Formula & System & Functional & Remark & Result \\
\hline
adsorbate-free 4H-SiC(11-20) & etch step Cl2(g) → 2 Cl (each on 1 Si) (Cl2 breaking its Cl-Cl bond), lateral cell area of 1.07 nm² & r2SCAN+rVV10 & not checked against measurements & adsorption energy before reaction (negative if bound) -0.71 eV \\
hydroxyl-covered monoclinic HfO2(-111) with OH densities of 2.3 nm⁻² (terminal) and 2.3 nm⁻² (bridging) & O atom (in C3H8AlO2; bonded to H and Al) of the adsorbed product of the step O-AlMe(OiPr)* + H2O → O-Al(OH)(OiPr)* + CH4 (earlier: AlMe2(OiPr) monomer binds at O-H and loses Me as CH4), at a coverage of 0.76/nm² & r2SCAN ΔSCF on r2SCAN+rVV10 geometries & its lab check passed, but had no case like this; the product may have lower forms & core-level O 1s binding energy (from the vacuum level of the adsorbate-free surface, calibrated to one measured line) 536.96 eV; core-level O 1s binding-energy shift (relative to the substrate's own line) 1.76 eV; initial-state part of the O 1s shift (relative to the substrate's own line) -0.40 eV; final-state (screening) part of the O 1s shift (relative to the substrate's own line) 2.16 eV \\